DFT results

CuAuClI in Pmm2 by GGA-PBEsol → energy of formation -0.11 eV/atom
Ti4S2Se3Te3 in P3m1 by optB88-vdW (remark: doubtful: it includes the strain energy of another functional's geometry) → energy of formation -1.01 eV/atom
Ta4WC5 in C2/m by PET-OMAD-S (machine-learned potential) → shear modulus (Hill average) 150.4 GPa, Young's modulus (Hill average) 388.9 GPa
SnPbSeTe in P4/mmm, +3% strain applied along the [001] axis by LDA → volume 29.9 Å³/atom